TPSS run on Hf4Se3S5, sheet finished: electron affinity (EA) = 5.17 eV